{"compound": "Li₅PTe", "space_group": "P4/mmm", "system": "with the lattice vectors of Li₅PSe", "method": "PET-OMat-S (machine-learned potential)", "Hill-averaged shear modulus G_H [GPa]": 40.65, "Hill Young's modulus E_H [GPa]": 96.75, "C11 [GPa]": 125.9, "C12 [GPa]": -1.12, "C13 [GPa]": 34.46, "C33 [GPa]": 81.38}
{"compound": "C8H10N2", "space_group": "P21/c", "system": "at 6 GPa", "method": "r2SCAN+D3(BJ)", "conduction-band effective mass [m_e]": 1.31}
{"compound": "V2CoAl", "space_group": "Immm", "method": "DFT-PBEsol", "density of states within about 0.2 eV of the Fermi energy [states/eV per atom]": 0.623, "⟨v_F⟩ [10⁵ m/s]": 2.940}
{"compound": "GeS₂", "space_group": "P6₃/mmc", "method": "r2SCAN+D3(BJ)", "remark": "doubtful", "unit-cell parameter c [Å]": 11.28}
{"compound": "Y₈P₄TeSe₃", "space_group": "Imm2", "system": "at 2 GPa", "method": "SG4", "density of states within about 0.4 eV of the Fermi energy [states/eV per atom]": 0.348}
{"compound": "CaIn2", "space_group": "R-3m", "method": "AM05", "remark": "doubtful: it includes the strain energy of another functional's geometry", "E_form [eV atom⁻¹]": -0.22}
{"compound": "AgPtCuAl₅", "space_group": "P4mm", "system": "with the lattice vectors of CoPtCuAl₅", "method": "DFT (LDA)", "theoretical band-gap energy [eV]": 0.00}
{"compound": "SnIn₆Te₁₀", "space_group": "R3̄m", "method": "r2SCAN+D3(BJ)-ATM", "density of states within about 0.4 eV of the Fermi energy [states/eV per atom]": 0.314}
{"compound": "TlHBr₂", "space_group": "I4/mcm", "system": "strained +1.5% in shear between [110] and [001]", "method": "TASK", "direction-averaged hole mass m_h (harmonic mean) [m_e]": 0.735}
{"compound": "In₃Au₂Co₂Sb₃", "space_group": "P3m1", "method": "optPBE-vdW", "density of states within about 0.2 eV of the Fermi energy [states/eV per atom]": 0.636}
{"compound": "VSi4C5", "space_group": "R3m", "method": "PBEsol+SOC", "theoretical band-gap energy [eV]": 0.00}
{"compound": "NbRuCo₄", "space_group": "F4̄3m", "system": "biaxial ε_∥ = -0.75%, (111) plane", "method": "DFT-PBEsol", "theoretical band-gap energy [eV]": 0.00}